{"formula": "As3 P1 Ru2", "sg": "Pm, no. 6", "xc": "MVS", "median optical transition energy [eV]": 3.873}
{"formula": "Ca1 Ga2 Te4", "sg": "P-42m, no. 111", "xc": "HSE06+BSE", "median optical transition energy [eV]": 4.236}
{"formula": "wurtz-stannite Cu2CdSiS4", "xc": "DFT (r2SCAN)", "median optical transition energy [eV]": 5.816}
{"formula": "Ba2BiSbO6", "sg": "R-3", "case": "+1% biaxial strain in the (0001) plane, other dimensions held", "xc": "DFT (r2SCAN)", "median optical transition energy [eV]": 7.371, "strain energy Es [meV/atom]": 2.616, "average in-plane stress (σxx + σyy)/2 (tensile > 0) [GPa]": 3.000}
{"formula": "Xe", "sg": "Fm-3m, no. 225", "xc": "HSE06+BSE", "median optical transition energy [eV]": 8.269}
{"formula": "Br6 Ge2 Pb1", "sg": "C2/m, no. 12", "xc": "DFT (LDA)", "median optical transition energy [eV]": 4.783}
{"formula": "cubic KNbO3", "case": "-1% axial strain in the [001] direction", "xc": "DFT-PBEsol", "median optical transition energy [eV]": 5.130, "strain energy Es [meV/atom]": 1.666, "σ (uniaxial, tension positive) [GPa]": -4.100}
{"formula": "double perovskite Sr2AlTaO6", "sg": "Fm-3m", "xc": "mBJ", "median optical transition energy [eV]": 10.75}
{"formula": "Li1 Se3 Th1 Tl1", "sg": "Cmcm, no. 63", "xc": "DFT (r2SCAN)", "median optical transition energy [eV]": 4.986}
{"formula": "O2 Se1", "sg": "P42/mbc, no. 135", "xc": "rev-vdW-DF2", "median optical transition energy [eV]": 6.199}
{"formula": "Ag1 Ba1 O4 P1", "sg": "I-4, no. 82", "xc": "hybrid DFT (HSE06)", "median optical transition energy [eV]": 12.87}
{"formula": "In1 N3 W1", "sg": "Pmc21, no. 26", "case": "+3% biaxial strain parallel to (001)", "xc": "AK13", "median optical transition energy [eV]": 4.074}
{"formula": "F2 Te1 Th1", "sg": "Pmmn, no. 59", "xc": "DFT-PBEsol", "median optical transition energy [eV]": 4.445}
{"formula": "La2MoO6", "sg": "I-42m", "case": "at 12 GPa", "xc": "DFT-PBEsol", "median optical transition energy [eV]": 7.757}
{"formula": "chalcopyrite CdSiAs2", "xc": "DFT (r2SCAN)", "median optical transition energy [eV]": 3.805}
{"formula": "O5 Ta2", "sg": "Pnma, no. 62", "case": "with the lattice vectors of V2O5", "xc": "DFT-PBEsol", "median optical transition energy [eV]": 7.906}
{"formula": "Cu2 Ge1 S4 Zn1", "sg": "Pmn21, no. 31", "case": "at a pressure of 12 GPa", "xc": "DFT-PBEsol", "median optical transition energy [eV]": 5.172}
{"formula": "Ge1 O4 Ti1", "sg": "C2/m, no. 12", "case": "C2/m configuration, 25% heteroatomic pairs", "xc": "hybrid DFT (HSE06)", "median optical transition energy [eV]": 8.954}
{"formula": "S1 Se7 Sn3 Ti1", "sg": "Pm, no. 6", "xc": "MGGAC", "remark": "doubtful: so small a gap may close between the k-points", "median optical transition energy [eV]": 4.300}
{"formula": "Mg3Al2P4", "sg": "C2/c", "case": "at 1.5 GPa", "xc": "DFT (r2SCAN)", "median optical transition energy [eV]": 4.934}
{"formula": "Al4 Ba1 Ca1 O8", "sg": "Pm, no. 6", "case": "-1.5% biaxial strain parallel to (100)", "xc": "EV93", "median optical transition energy [eV]": 11.89}
{"formula": "Ga2AlN2P", "sg": "Imm2", "case": "+1% biaxial strain in the (010) plane, other dimensions held", "xc": "DFT-PBEsol", "median optical transition energy [eV]": 5.444, "strain energy Es [meV/atom]": 2.619, "average in-plane stress (σxx + σyy)/2 (tensile > 0) [GPa]": 3.113}
{"formula": "Al1 Ga4 N8 Sc1 Y2", "sg": "Amm2, no. 38", "case": "-3% axial strain in the [001] direction", "xc": "HLE16", "median optical transition energy [eV]": 6.583}
{"formula": "F6 K2 Li1 Rh1", "sg": "Fm-3m, no. 225", "xc": "DFT-PBEsol", "median optical transition energy [eV]": 11.29}
{"formula": "LaYbH2O4", "sg": "Pm", "case": "-2.4% biaxial strain in the (100) plane", "xc": "DFT (r2SCAN)", "remark": "4f levels left out", "median optical transition energy [eV]": 10.42, "strain energy Es [meV/atom]": 8.511, "average in-plane stress (σxx + σyy)/2 (tensile > 0) [GPa]": -4.742}
{"formula": "Cl3 Ge1", "sg": "R-3, no. 148", "case": "at a pressure of 3 GPa", "xc": "rev-vdW-DF2", "median optical transition energy [eV]": 7.928}
{"formula": "thortveitite-type Sc2Ge2O7", "sg": "C2/m", "case": "at 12 GPa", "xc": "mBJ", "median optical transition energy [eV]": 10.78}
{"formula": "Bi1 Mg1 N4 Sb1 Zn1", "sg": "Pc, no. 7", "xc": "DFT-PBEsol", "median optical transition energy [eV]": 4.125}
{"formula": "Bi2 Ca5 O2", "sg": "P4/mmm, no. 123", "xc": "SOGGA11", "median optical transition energy [eV]": 3.833}
{"formula": "Al4 Mg1 O8 Zn1", "sg": "Amm2, no. 38", "xc": "DFT (r2SCAN)", "median optical transition energy [eV]": 13.38}
{"formula": "tetragonal BaTiO3", "sg": "P4mm", "case": "+5.4% shear strain between [100] and [001]", "xc": "AK13", "median optical transition energy [eV]": 6.503}
{"formula": "Ag2 Rb2 Se4 Zr1", "sg": "C222, no. 21", "case": "at a pressure of 1 GPa", "xc": "DFT (r2SCAN)", "median optical transition energy [eV]": 5.382}